Calculated properties

SrCdO2 in R-3m, rhombohedral / HSE06 hybrid DFT / calculated energy gap: 3.18 eV